compound & space group & method & remark & formation energy [eV/atom] & experimental value \\
\hline
MgAu₂SiS₂Se₂ & C2 & DFT-HSE06 & doubtful: it relaxed to a cell whose proportions differ from the given one's by over 8% & -0.57 & - \\
HfTi₂Pd₄Sb₄ & Ama2 & DFT-PBEsol & - & -0.64 & - \\
Cu₂Ag & I4/mmm & RPA@PBEsol & doubtful: it includes the strain energy of another functional's geometry & 0.07 & - \\
Cr₃Fe & Cmcm & DFT-r2SCAN & doubtful: it includes the strain energy of another functional's geometry & 0.37 & - \\
V₄Fe₅Ga & P4/mmm & DFT-PBEsol & - & -0.23 & - \\
InN & P6₃/mmc & PBEsol+D3(BJ) & doubtful: it includes the strain energy of another functional's geometry & 0.20 & InN (P63mc): formation enthalpy -17 kJ/mol \\
Hf₃TiFe₂ & Amm2 & PET-OMat-S (machine-learned potential) & - & -0.15 & - \\
TiRuPtAl & I-4m2 & SOGGA11 & - & -0.93 & - \\
Nb₂N & I4₁/amd & DFT (LDA) & - & -1.10 & Nb2N (Co2N type): formation enthalpy -59.4 kcal/mol (298 K) \\
Zn4N & Pm-3m & PET-OMAD-S (machine-learned potential) & - & 0.35 & - \\
Sc5PdSn4 & P4/mmm & PET-OMAD-S (machine-learned potential) & - & -0.69 & - \\
Fe₂Ni₉Pb & P4/mmm & DFT (LDA) & doubtful: it includes the strain energy of another functional's geometry & 0.04 & - \\
Pb₂H₂Cl₄ & P2₁/c & DFT-HSE06 & doubtful: it includes the strain energy of another functional's geometry & -0.57 & - \\
Co2CuPtIr2Si6 & Pm & DFT-PBEsol & doubtful: the cells may differ in a second way, such as a distortion that only some of them made, so their differences needn't come from the stated change & -0.41 & - \\
Mn₄Fe₂PbAs & P-4m2 & DFT-PBEsol & doubtful & 0.15 & - \\
Ir₂Ni₁₂CuAg & Cmmm & BEEF-vdW & doubtful: it includes the strain energy of another functional's geometry & 0.10 & - \\